DFT results

At the DFT-r2SCAN level, Ti2FeCo3Si2 (Pn-3m) shows a cell volume per atom of 11.6 Å³/atom. At the DFT-r2SCAN level, Na2CuIr2S5 (R3m) shows a theoretical bandgap energy of 0.00 eV. At the DFT-r2SCAN level, Au3 Lu1 (Pmmn) shows a compression modulus of 124 GPa. At the DD-r2SCANH level, K2Ti2O5 (C2/m) shows a theoretical bandgap energy of 6.62 eV. According to r2SCAN+U, F2 Ti1 (P42/mnm) has a maximum local magnetic moment of 1.40 μB, a saturation magnetization of 0.00 T and an energy by which FM order is favored over the best competing order of -1.5 meV per magnetic atom. At the DFT-r2SCAN level, Ba3 Nb2 O9 Ra1 (P321) shows a theoretical bandgap energy of 3.61 eV. At the the learned potential PET-OMATPES, at its own relaxed structure and not DFT's level, CsCuNi2S4 (Cmmm) shows a MLIP-relaxed volume of 23.99 Å³/atom, an E_f (MLIP energies, MLIP-relaxed geometries) of -0.654 eV atom⁻¹ and a ML-potential decomposition energy (negative if stable, all structures relaxed with the same potential) of 5 meV/atom. At the DFT-r2SCAN level, B4 U1 V1 (Pbam) (remark: the crystal is unstable) shows a −ΔE_rxn with H2O(s) of 2.72 eV per molecule. At the DFT-PBE level, In1 Mn1 Pd2 (I4/mmm) shows a theoretical bandgap energy of 0.00 eV. At the PBEsol+DMFT at 600 K with U = 8.4 eV, paramagnetic level, SrCu2O3 (Cmmm) (u: 8.4, double counting: following, kelvin: 600) shows a largest long-lived local moment of the paramagnet along a single axis from dynamical mean-field theory of 0.8 μB and a maximum instantaneous local moment along a single axis (DMFT) of 0.90 μB. According to r2SCAN+rVV10, Ga2 O4 Pb1 (Ama2) has a total magnetic moment per atom of 0.00 μB per atom. At the r2SCAN+U level, Na1 Ni1 O2 (Pna21) shows a theoretical minimum direct energy gap of 1.93 eV.